Q: What does r2SCAN shifted to the HSE06 gap give for tetragonal F8 La1 Li2 Pu1 (#82)?
A: The refractive index at long wavelengths is 1.51, the electronic permittivity is 2.28, the refractive index at 589 nm is 1.52, the birefringence at long wavelengths is 0.025, the birefringence at 589 nm is 0.026 and the Abbe number is 86.

Q: What does r2SCAN give for hexagonal ordered Cr2In0.5Al0.5C (#187) (remark: metallic, and in good metals electrons carry most of the heat)?
A: The bulk over shear modulus is 1.35, the longitudinal sound speed is 6.21 km/s, the transverse sound speed is 3.79 km/s, the mean sound speed is 4.19 km/s, the Debye temperature is 535 K and the minimum lattice thermal conductivity is 1.4 W/(m K).

Task: estimate the r2SCAN result for tetragonal Mg3 Sc4 (#139).
Answer: calculated band gap 0.0 eV

Q: What does r2SCAN give for trigonal Ag9 Al4 Mg2 (#164)?
A: The interband ε2 (3 eV) is 12 and the interband ε2 (5 eV) is 3.0.